DFT results

wurtzite Si0.5Ge0.5, (10-10) face, d_slab = 6.8 Å, hydrogen termination by LDA => CBM depth below vacuum 3.56 eV
Al6PAs3Sb2 in Cm, neutral As monovacancy (site 3 of 3), 36 atoms per supercell, pure elements as reference by PET-OMat-S (machine-learned potential) => formation energy 3.80 eV
3R-MoS2, 2D sheet, 1 ML by LDA => CBM depth below vacuum 4.36 eV [experiment: MoS2 (P63/mmc): electron affinity 4 eV]
E-phase TiNiSi by LDA => density of electronic states g(E) within roughly 0.4 eV on either side of the Fermi level 0.561 states/eV per atom
InAlPAs in Pm, neutral P vacancy (site 1 of 3), 24-atom cell by LDA (remark: doubtful: the moment doesn't fit the electron count, so bands are partly filled on this k-mesh) => total spin magnetic moment of the cell 0.601 μB, largest atomic spin magnetic moment 0.127 μB
Ba2Li2CS in P-6m2, (11-20) face, 6.2 Å thick by PBEsol => ionisation energy 2.46 eV
ordered W0.25Mo0.75Se2 in P-6m2, neutral Mo monovacancy (site 2 of 2), 36 atoms per supercell, pure elements as reference by PET-OMat-S+D3(BJ) (machine-learned potential) => formation energy 4.78 eV
MgZn2O3 in R3, Cu-on-Zn substitution (site 2 of 2), 1 out of 8 by PBE (remark: doubtful: it includes the strain energy of another functional's geometry) => substitution energy E_sub 2.80 eV
SrCu2Sb2 in P4/nmm, neutral Cu monovacancy (5-fold site), supercell of 30 atoms by PBE+D3 => density of electronic states g(E) within roughly 0.4 eV on either side of the Fermi level 0.328 states/eV per atom
In2Ga3AlN6 in P3m1 by PBE+D3(BJ) => theoretical widest band gap in the vicinity of the Fermi level 0.651 eV, theoretical HOMO-LUMO energy gap ΔE_HL 0.651 eV
GaAs, (110) face, 4.1 Å thick by revPBE+D3 (remark: doubtful: it includes the strain energy of another functional's geometry) => surface energy σ 0.70 J m-2 [experiment: surface energy 0.76 J/m² (single crystal, (110) face, double cantilever beam)]
LiAg2Br3 in Cmmm, (010) face, 8.4 Å thick by PET-OMat-S (machine-learned potential) => surface energy σ 0.10 J m-2